## copper indium selenide (CuIn<sub>3</sub>Se<sub>5</sub>) [P1, no. 1]
HSE results
lattice thermal conductivity along a at 300 K by the Boltzmann equation in HSE06: 2.62 W/(m K)
lattice thermal conductivity along b at 300 K by the Boltzmann equation in HSE06: 2.73 W/(m K)
lattice thermal conductivity along c at 300 K by the Boltzmann equation in HSE06: 3.28 W/(m K)
free path beyond which half of the heat is carried at 300 K by the Boltzmann equation in HSE06: 86.8 nm
mean lattice thermal conductivity with one isotope of each element at 300 K by the Boltzmann equation in HSE06: 2.80 W/(m K)
share of the heat-carrying phonons' scattering that is by four-phonon collisions at 300 K by the Boltzmann equation in HSE06: 13.8 %

## CdGeLi<sub>2</sub>Te<sub>4</sub> [I-42m, no. 121]
HSE results
lattice thermal conductivity along a at 300 K by the Boltzmann equation in HSE06: 4.32 W/(m K)
lattice thermal conductivity along b at 300 K by the Boltzmann equation in HSE06: 4.32 W/(m K)
lattice thermal conductivity along c at 300 K by the Boltzmann equation in HSE06: 2.51 W/(m K)
free path beyond which half of the heat is carried at 300 K by the Boltzmann equation in HSE06: 69.0 nm
mean lattice thermal conductivity with one isotope of each element at 300 K by the Boltzmann equation in HSE06: 3.80 W/(m K)
share of the heat-carrying phonons' scattering that is by four-phonon collisions at 300 K by the Boltzmann equation in HSE06: 18.4 %

## delafossite CuInO<sub>2</sub>
HSE results
lattice thermal conductivity along a at 300 K by the Boltzmann equation in HSE06: 26.80 W/(m K)
lattice thermal conductivity along b at 300 K by the Boltzmann equation in HSE06: 26.80 W/(m K)
lattice thermal conductivity along c at 300 K by the Boltzmann equation in HSE06: 41.89 W/(m K)
free path beyond which half of the heat is carried at 300 K by the Boltzmann equation in HSE06: 182.3 nm
mean lattice thermal conductivity with one isotope of each element at 300 K by the Boltzmann equation in HSE06: 32.52 W/(m K)
share of the heat-carrying phonons' scattering that is by four-phonon collisions at 300 K by the Boltzmann equation in HSE06: 7.8 %

## FLaS [P4/nmm, no. 129]
HSE results
lattice thermal conductivity along a at 300 K by the Boltzmann equation in HSE06: 4.18 W/(m K)
lattice thermal conductivity along b at 300 K by the Boltzmann equation in HSE06: 4.18 W/(m K)
lattice thermal conductivity along c at 300 K by the Boltzmann equation in HSE06: 3.94 W/(m K)
free path beyond which half of the heat is carried at 300 K by the Boltzmann equation in HSE06: 15.8 nm
mean lattice thermal conductivity with one isotope of each element at 300 K by the Boltzmann equation in HSE06: 4.11 W/(m K)
share of the heat-carrying phonons' scattering that is by four-phonon collisions at 300 K by the Boltzmann equation in HSE06: 5.7 %

## AgCuGeHgTe<sub>4</sub> [I-4, no. 82]
HSE results
remark: k-mesh untested
lattice thermal conductivity along a at 300 K by the Boltzmann equation in HSE06: 1.50 W/(m K)
lattice thermal conductivity along b at 300 K by the Boltzmann equation in HSE06: 1.50 W/(m K)
lattice thermal conductivity along c at 300 K by the Boltzmann equation in HSE06: 1.45 W/(m K)
mean lattice thermal conductivity with one isotope of each element at 300 K by the Boltzmann equation in HSE06: 1.50 W/(m K)
lattice thermal conductivity in its best direction at 300 K by the Boltzmann equation in HSE06: 1.50 W/(m K)

## orthorhombic N<sub>2</sub>SnZn [Pna2<sub>1</sub>, no. 33]
HSE results
lattice thermal conductivity along a at 300 K by the Boltzmann equation in HSE06: 45.68 W/(m K)
lattice thermal conductivity along b at 300 K by the Boltzmann equation in HSE06: 44.26 W/(m K)
lattice thermal conductivity along c at 300 K by the Boltzmann equation in HSE06: 47.87 W/(m K)
free path beyond which half of the heat is carried at 300 K by the Boltzmann equation in HSE06: 262.7 nm
mean lattice thermal conductivity with one isotope of each element at 300 K by the Boltzmann equation in HSE06: 52.87 W/(m K)
share of the heat-carrying phonons' scattering that is by four-phonon collisions at 300 K by the Boltzmann equation in HSE06: 4.8 %

## AlSbTeZn [R3m, no. 160]
HSE results
lattice thermal conductivity along a at 300 K by the Boltzmann equation in HSE06: 16.06 W/(m K)
lattice thermal conductivity along b at 300 K by the Boltzmann equation in HSE06: 16.06 W/(m K)
lattice thermal conductivity along c at 300 K by the Boltzmann equation in HSE06: 14.30 W/(m K)
free path beyond which half of the heat is carried at 300 K by the Boltzmann equation in HSE06: 93.9 nm
mean lattice thermal conductivity with one isotope of each element at 300 K by the Boltzmann equation in HSE06: 16.09 W/(m K)
share of the heat-carrying phonons' scattering that is by four-phonon collisions at 300 K by the Boltzmann equation in HSE06: 14.6 %

## Cr<sub>5</sub>O<sub>16</sub>P<sub>4</sub> [P-1, no. 2]
HSE results
remark: without scattering by spins
lattice thermal conductivity along a at 300 K by the Boltzmann equation in HSE06: 4.17 W/(m K)
lattice thermal conductivity along b at 300 K by the Boltzmann equation in HSE06: 4.29 W/(m K)
lattice thermal conductivity along c at 300 K by the Boltzmann equation in HSE06: 3.52 W/(m K)
mean lattice thermal conductivity with one isotope of each element at 300 K by the Boltzmann equation in HSE06: 4.10 W/(m K)
lattice thermal conductivity in its best direction at 300 K by the Boltzmann equation in HSE06: 4.71 W/(m K)

## α-V2O5 [Pmmn]
HSE06+D3 results
lattice thermal conductivity along a at 300 K by the Boltzmann equation in HSE06: 10.49 W/(m K)
lattice thermal conductivity along b at 300 K by the Boltzmann equation in HSE06: 6.40 W/(m K)
lattice thermal conductivity along c at 300 K by the Boltzmann equation in HSE06: 2.69 W/(m K)
share of the heat-carrying phonons' scattering that is by four-phonon collisions at 300 K by the Boltzmann equation in HSE06: 16.8 %
lattice thermal conductivity in its best direction at 300 K by the Boltzmann equation in HSE06: 10.49 W/(m K)
free path beyond which half of the heat is carried at 300 K by the Boltzmann equation in HSE06: 14.5 nm
measured: thermal conductivity = 4.4 W/(m K) (298 K)

## Al<sub>2</sub>GeO<sub>5</sub> [Cmcm, no. 63]
HSE results
lattice thermal conductivity along a at 300 K by the Boltzmann equation in HSE06: 10.06 W/(m K)
lattice thermal conductivity along b at 300 K by the Boltzmann equation in HSE06: 10.23 W/(m K)
lattice thermal conductivity along c at 300 K by the Boltzmann equation in HSE06: 9.73 W/(m K)
free path beyond which half of the heat is carried at 300 K by the Boltzmann equation in HSE06: 62.2 nm
mean lattice thermal conductivity with one isotope of each element at 300 K by the Boltzmann equation in HSE06: 10.06 W/(m K)
share of the heat-carrying phonons' scattering that is by four-phonon collisions at 300 K by the Boltzmann equation in HSE06: 8.9 %

## ZnMnF6 [R-3]
HSE results
remark: without scattering by spins
lattice thermal conductivity along a at 300 K by the Boltzmann equation in HSE06: 2.97 W/(m K)
lattice thermal conductivity along b at 300 K by the Boltzmann equation in HSE06: 2.97 W/(m K)
lattice thermal conductivity along c at 300 K by the Boltzmann equation in HSE06: 3.95 W/(m K)
mean lattice thermal conductivity with one isotope of each element at 300 K by the Boltzmann equation in HSE06: 3.30 W/(m K)
lattice thermal conductivity in its best direction at 300 K by the Boltzmann equation in HSE06: 3.95 W/(m K)

## GeInSe [R-3m, no. 166]
HSE06+D3 results
lattice thermal conductivity along a at 300 K by the Boltzmann equation in HSE06: 16.66 W/(m K)
lattice thermal conductivity along b at 300 K by the Boltzmann equation in HSE06: 16.66 W/(m K)
lattice thermal conductivity along c at 300 K by the Boltzmann equation in HSE06: 2.76 W/(m K)
share of the heat-carrying phonons' scattering that is by four-phonon collisions at 300 K by the Boltzmann equation in HSE06: 13.5 %
lattice thermal conductivity in its best direction at 300 K by the Boltzmann equation in HSE06: 16.66 W/(m K)
free path beyond which half of the heat is carried at 300 K by the Boltzmann equation in HSE06: 88.7 nm